DFT results

Within r2SCAN, the copper ruthenium fluoride CuRuF₆ (space group #2) is found to have a conduction-band effective mass at 37° from the c axis of 1.5 m0, an electron mass in a direction 38° away from the perpendicular to the b–c plane of 3.4 m0 and an electron effective mass at 14° from the normal to the ac plane of 6.0 m0.

C12H8Br2O2S (space group C2/c) was studied in r2SCAN+rVV10, where its electron effective mass along an axis tilted 26 degrees from [101] equals 1.4 m0, its electron effective mass along an axis tilted 14 degrees from [10−1] equals 7.1 m0 and its electron effective mass along the b axis equals 22 m0.

SmZnAsO (space group #129) was studied in r2SCAN, where its me* in the ab plane equals 0.20 m0 and its me* along c equals 1.1 m0.

KInBrCl (space group #99) was studied in r2SCAN+rVV10, where its me* in the ab plane equals 0.24 m0 and its me* along c equals 1.5 m0.

Within r2SCAN, RbReO₃S (space group #14) is found to have a conduction-band effective mass at 14° from the c axis of 4.0 m0, an electron mass in a direction 14° away from the perpendicular to the b–c plane of 4.5 m0 and an electron effective mass along the b axis of 21 m0.

Within r2SCAN+rVV10, C₁₀H₁₆MnO₉S (space group #4) is found to have an electron effective mass along [100] of 3.4 m0 and an electron effective mass along the b axis of 4.6 m0.

MgNi₄O₅(O₂)₂ (space group #13) was studied in r2SCAN+U, where its effective electron mass at 7° to the a direction equals 0.85 m0, its me* (7° from c*) equals 1.8 m0 and its electron effective mass along the b axis equals 19 m0.

Within r2SCAN+rVV10, C₁₁H₁₅N₃O₇ (space group #2) is found to have an electron effective mass along [100] of 3.6 m0.

Within r2SCAN, rutile (TiO₂) is found to have a me* in the ab plane of 1.2 m0 and a me* along c of 0.89 m0. Experiment gives TiO2 (anatase, I41/amd) an electron mass of 1 m_e (smallest effective mass, slightly oxygen-deficient) and an electron mass of 1 m_e (single crystal).

Cs₂(HTe)(SeH) (space group #6) was studied in r2SCAN+rVV10, where its electron effective mass along an axis tilted 18 degrees from [101] equals 0.44 m0, its electron effective mass along an axis tilted 8 degrees from [10−1] equals 0.79 m0 and its electron effective mass along the b axis equals 2.0 m0.

BaNbF7 (space group P21/m) was studied in r2SCAN, where its conduction-band effective mass at 2° from the c axis equals 11 m0 and its electron effective mass along the b axis equals 24 m0.

the rubidium cobalt manganese bromide Rb₂CoMnBr₆ (space group #2) was studied in r2SCAN+U+rVV10, where its conduction-band effective mass at 3° from the c axis equals 1.6 m0, its electron mass in a direction 25° away from the perpendicular to the b–c plane equals 1.6 m0 and its electron effective mass at 7° from the normal to the ac plane equals 1.7 m0.

the strontium cobalt fluoride SrCoF₆ (space group #148) was studied in r2SCAN+U, where its me* in the ab plane equals 9.9 m0 and its me* along c equals 11 m0.

Within r2SCAN+rVV10, CsAuSiSe₃ (space group #12) is found to have an electron effective mass along the b axis of 0.25 m0, a conduction-band effective mass at 3° from the c axis of 0.58 m0 and an electron mass in a direction 3° away from the perpendicular to the b–c plane of 3.0 m0.

Within r2SCAN+rVV10, the indium gallium selenide InGaSe₃ (space group #11) is found to have an electron effective mass along the b axis of 0.20 m0, an electron mass in a direction 10° away from the perpendicular to the b–c plane of 0.52 m0 and a conduction-band effective mass at 10° from the c axis of 0.74 m0.

Within r2SCAN, KLi3TiO4 (space group P-1) is found to have an electron effective mass along an axis tilted 25 degrees from [1−11] of 18 m0 and an electron effective mass along an axis tilted 16 degrees from [11−1] of 30 m0.

KGe₃AsP₂ (space group #26) was studied in r2SCAN+rVV10, where its me* along c equals 0.38 m0, its electron effective mass along [100] equals 0.49 m0 and its electron effective mass along the b axis equals 0.72 m0.

Within r2SCAN+rVV10, ICl (space group P21/c) is found to have a conduction-band effective mass at 8° from the c axis of 1.1 m0, an electron mass in a direction 8° away from the perpendicular to the b–c plane of 2.5 m0 and an electron effective mass along the b axis of 5.0 m0.

NaCaTiTaO₆ (space group #7) was studied in r2SCAN, where its electron effective mass perpendicular to the ab plane equals 0.54 m0, its electron effective mass along the b axis equals 1.2 m0 and its electron effective mass along [100] equals 1.2 m0.

Within r2SCAN, TmScGe2O7 (space group C2) is found to have a conduction-band effective mass at 19° from the c axis of 0.41 m0, an electron mass in a direction 19° away from the perpendicular to the b–c plane of 0.51 m0 and an electron effective mass along the b axis of 0.52 m0.

Within r2SCAN+rVV10, Tl₂ReCl₄F₂ (space group #12) is found to have an effective electron mass at 4° to the a direction of 4.2 m0, an electron effective mass along the b axis of 4.7 m0 and a me* (4° from c*) of 17 m0.

Rb₂Sc₂As₂O (space group #139) was studied in r2SCAN+rVV10, where its me* in the ab plane equals 0.21 m0.

the lithium rhodium fluoride LiRhF₅ (space group #15) was studied in r2SCAN, where its electron effective mass along [101] equals 9.1 m0 and its electron effective mass along the b axis equals 16 m0.

the sodium rhenium nitride Na₂ReN₃ (space group #36) was studied in r2SCAN, where its me* along c equals 1.4 m0, its electron effective mass along the b axis equals 2.6 m0 and its electron effective mass along [100] equals 24 m0.